First-principles data

The surface step with line direction [11̄0] on the (110) plane of Ir (iridium) (space group Fm3̄m) (non-reconstructed (7 7 1̄) vicinal slab, 1 ML step height, 13.4 Å terrace width) was studied in r2SCAN+rVV10 on rescaled PBEsol geometries (remark: this method missed its lab check; not converged with the slab's thickness or the k-mesh; run without spin, though a magnetic state lies lower; the unreconstructed terrace may be unstable against steps), where its step formation energy per period equals -116 meV and its step formation energy per length equals -42.7 meV/Å.